DFT results

* Bi3SbSe6, neutral selenium vacancy defect (site 1 of 6) in a sheet, relative to the pure elements, supercell of 20 atoms: PBE+D3(BJ) (remark: doubtful: it includes the strain energy of another functional's geometry) energy of formation 1.63 eV
* monoclinic TaSn3Se8 [P2/m], neutral antisite tantalum on the tin sublattice (site 1 of 2), relative to the pure elements, supercell of 24 atoms: vdW-DF2 (remark: doubtful: it includes the strain energy of another functional's geometry) energy of formation -1.87 eV
* Mg2CdSnO4 [Pm], neutral O vacancy (next to 2 Cd, 1 Mg and 1 Sn), 32-atom cell, from the pure elements: LDA (remark: doubtful: it includes the strain energy of another functional's geometry) energy of formation 4.17 eV
* Ge5Si7 [P3m1], neutral Ge vacancy (site 4 of 5), 36-atom cell, Si-rich: r2SCAN (remark: doubtful: it includes the strain energy of another functional's geometry) energy of formation 3.82 eV
* orthorhombic ZrSSe [Imma], neutral selenium vacancy defect, relative to the pure elements, supercell of 24 atoms: PBE energy of formation 2.43 eV
* monoclinic SiGe5N8 [Pm], neutral germanium vacancy defect (site 3 of 5), relative to the pure elements, supercell of 28 atoms: LDA (remark: doubtful: it includes the strain energy of another functional's geometry) energy of formation 9.77 eV
* monoclinic Al5B2P7 [Cm], neutral phosphorus vacancy defect (next to 2 B), relative to the pure elements, supercell of 28 atoms: r2SCAN energy of formation 4.23 eV
* Hf2Ti2CN3 [R3m], neutral Hf vacancy (next to 6 N), 32-atom cell, from the pure elements: PET-OMat-S (machine-learned potential) energy of formation 3.15 eV
* cubic BaZrO3 [Pm-3m], neutral barium vacancy defect, relative to the pure elements, supercell of 40 atoms: PBE energy of formation 8.07 eV
* ScInAl2N4 [P3m1], neutral Al vacancy (site 2 of 2), 32-atom cell, from the pure elements: MACE-MPA-0 (machine-learned potential) energy of formation 7.84 eV
* trigonal MgLaGa [P31m], neutral lanthanum vacancy defect, relative to the pure elements, supercell of 27 atoms: PBEsol energy of formation 2.97 eV
* RuAl [R-3m], neutral Ru vacancy, under +1% of biaxial strain in the (111) plane, 32-atom cell, Ru-rich: PBEsol energy of formation 1.72 eV